Calculations on *CH3Cl → *CH3 + *Cl over Rh(100) with harmonic transition-state theory on optB88-vdW//rev-vdW-DF2 (remark: the same calculation in rev-vdW-DF2 missed its lab check on barriers) yield a lg(k_fwd/s⁻¹) at 200 °C of 6.6, a lg(k_fwd/s⁻¹) at 300 °C of 7.8, a lg(k_fwd/s⁻¹) at 400 °C of 8.6, a lg(k_rev/s⁻¹) at 300 °C, site-normalised, unit coverages of -4.4 and a log₁₀ of the surface reaction probability per collision from the gas phase at 300 °C of -1.6. Calculations on the reaction Si3H8* → SiH3SiHSiH3* + H* on Si-terminated CoSi2(111) precovered with 2.7 Me-amd per nm² (1.49 nm² cell, Me-amd: N,N'-dimethylacetamidinate) with harmonic transition-state theory on optB88-vdW//rev-vdW-DF2 (remark: the same calculation in rev-vdW-DF2 missed its lab check on clean surfaces' barriers; the layer has a lower arrangement that the search missed; the surface itself rearranges; the layer rearranges into a higher form than its reference, and a lower one may exist) yield a lg(k_fwd/s⁻¹) at 200 °C of 6.4, a lg(k_fwd/s⁻¹) at 300 °C of 7.4, a lg(k_fwd/s⁻¹) at 400 °C of 8.1 and a log10 of the reactive uptake coefficient at 300 °C, excluding site blocking by the layer of -3.7. Calculations on the conversion of Ru(acac)2(CO)2* to co-adsorbed Ru(CH3C(O)CHC(CH2)O)(acac)(CO)2* and H* on Ru(0001) covered beforehand with 5.0 CH3 per nm² (1.59 nm² cell, acac: acetylacetonate) with harmonic transition-state theory on rev-vdW-DF2 (remark: this method missed its lab check on clean surfaces' barriers; may be too fast, as any rise to the separated fragments isn't counted) yield a lg(k_fwd/s⁻¹) at 200 °C of 12.1, a lg(k_fwd/s⁻¹) at 300 °C of 12.2 and a lg(k_fwd/s⁻¹) at 400 °C of 12.3. Calculations on the reaction Mo(CH2CHCH2)Cp(CO)2* → MoCp(CO)2* + CH2CHCH2* on Mo(110) precovered with 4.6 O per nm² (1.75 nm² cell) with harmonic transition-state theory on r2SCAN+rVV10//rev-vdW-DF2 (remark: the same calculation in rev-vdW-DF2 missed its lab check on clean surfaces' barriers; may be too fast, as any rise to the separated fragments isn't counted) yield a lg(k_fwd/s⁻¹) at 200 °C of 7.0, a lg(k_fwd/s⁻¹) at 300 °C of 8.0 and a lg(k_fwd/s⁻¹) at 400 °C of 8.7.